Calculated properties

According to r2SCAN, SnP (R3m) has a ΔE$_f$ of 0.03 eV/atom.

According to r²SCAN+U, CuO (C2/c) has a shear modulus G of 49 GPa and a Young's modulus of 131 GPa.

According to r2SCAN, the (102) facet of HgCdSi$_2$As$_4$ (I-4) has a γ$_{surf}$ of 0.61 J/m2.

According to r²SCAN+U, Ti$_3$V$_2$O$_{11}$ (C2/c) has a bulk modulus of 173 GPa.

At the r2SCAN level, Zr$_4$CN$_3$ (P6$_3$/mmc) shows a ΔE$_f$ of -1.63 eV/atom.

According to r²SCAN+U, NbVO$_5$ (Cc) has a ΔE$_f$ of -2.66 eV/atom.

At the a photodiode's simulation (drift-diffusion, with HSE06's gap and AMSET on r²SCAN's bands) level, SrNdGaGeO$_6$ (P-1) (wavelength: 248, thickness: 2000, diameter: 50, bias: 3, gap: HSE06, bands: semilocal) shows a bandwidth (BW) as a photodiode of 6.37 GHz, a photodiode quantum efficiency (QE) at 248 nm of 100 %, a η × f$_{3dB}$ of 6.37 GHz and a saturation photocurrent per unit area of 902.7 A/cm².

At the r²SCANh level, Ga$_2$GeS (I-42d) shows a static dielectric constant κ of 14.3.